Simulation summary

Calculations on an arsenic-on-zinc substitution in ordered ZnSe0.25S0.75 in P-43m, cubic (atomically ordered alloy) with HSE06 yield a shortest As–S bond length, q = +3 of 2.21 angstrom, an As displacement from the ideal lattice site, charge state +3 of 0.05 angstrom, a shortest As–S bond length, q = +2 of 2.36 angstrom, an As displacement from the ideal lattice site, charge state +2 of 0.01 angstrom, a shortest As–S bond length, q = +1 of 2.48 angstrom and an As displacement from the ideal lattice site, charge state +1 of 0.13 angstrom.